With optB88-vdW//rev-vdW-DF2, we obtain for the decomposition of surface-bound SiH2CH3 to surface-bound SiHCH3 and hydrogen adatom on Mo(110) (remark: not checked against measurements) a reaction energy (each species adsorbed separately) of -0.37 eV.